At the DFT-r2SCAN level, Zn2Si2As3P [C2] shows an atomic volume of 20.8 Å^3/atom.

According to DFT-PBEsol, La7In [Fm-3m] has an atomic volume of 31.6 Å^3/atom.